Calculated properties

Hf₅N₅O₂ in C2/m
functional: PBE
density of states within about 0.4 eV of the Fermi level: 0.110 states/eV per atom